We ran HSE06 on the V$_\text{In}$-F$_\text{i}$ associate in c-indium(III) oxide (on the In site with 6 O neighbours at a mean 2.19 Å, net spin 2 μB at charge 0 and 1 μB at charge -1) (remark: the same atoms are lower as another defect; one charge is never the lowest (negative U); from an extrapolated curve; such barriers missed their lab check, and real ones can be far lower) and found that its Marcus capture barrier (electron capture at charge 0) is 0.15 eV.